{"formula": "WMoIrCo", "sg": "Pmmm", "case": "+1.2% biaxial strain in the (001) plane", "xc": "DFT (PBEsol)", "remark": "without LO-TO splitting", "highest phonon wavenumber at q = 0 (without LO–TO splitting) [cm⁻¹]": 219}